First-principles data

formula; space group; method; volume [Å³ per atom]
tetragonal LuScCu2O2S2; #99; DFT-r2SCAN; 14.1
monoclinic Mg2CuAgAl2; #12; EAM (force field); 17.8